## amorphous SiO2 between TiN(001) electrodes with 1.7 more O per nm², O atom (bonded to 2 Si at 1.64 to 1.68 Å and 1 Ti at 2.49 Å; 2.4 Å into the amorphous SiO2 from the electrode's outer plane) in a stack
LAK ΔSCF on r2SCAN geometries results
remark: atoms' shifts narrowly missed their lab check; one small model of the interface; the oxide's binding energies are probably too high
core-level O 1s binding energy (from the Fermi level, calibrated to one measured line): 533.58 eV